1. monoclinic HfO2 (space group P21/c), Nb on Hf's site, net spin 0 μB at charge +1 and 1 μB at charge 0: HISS mass-weighted displacement ΔQ between the charge states (+1/0) 1.35 amu^½ Å, largest displacement of an atom between the charge states (+1/0) 0.10 Å